Simulation summary

r2SCAN on HSE06 geometries gives Mn replacing Si (Mn$_\text{Si}$) in Si$_2$N$_2$O in #36 (Q = +1, S = 1, ~C1) a net unpaired spin on all manganese atoms combined of 1.78 electrons, a net unpaired spin on all nitrogen atoms combined of 0.11 electrons, a net unpaired spin on all oxygen atoms combined of 0.04 electrons and a net unpaired spin on all silicon atoms combined of 0.06 electrons.